r2SCAN on HSE06 geometries gives Fe on Ge's site in diamond-cubic Ge in Fd-3m (at the measured lattice, charge -2, spin 2, about D2d symmetry, nucleus: Ge with 4 Ge at 2.44 to 2.45 Å, 7.99 Å from the atom with the most spin, mean of 4 alike) (remark: the isotropic part lacks core polarization) an isotropic ⁷³Ge hyperfine coupling a of -1.01 MHz and an axial ⁷³Ge hyperfine coupling b (A∥ = a + 2b) of -0.05 MHz.